Simulation summary

| formula | space group | case | functional | calculated direct band gap [eV] | experiment |
|---|---|---|---|---|---|
| 3C-GaP | - | - | GW (G0W0@LDA) | 2.311 | smallest direct gap 2.77 eV (298 K, spectroscopic ellipsometry) |
| C6HfSi3Zr2 | P31m, no. 157 | with the lattice vectors of HfTi2Si3C6 | SCAN | 1.054 | - |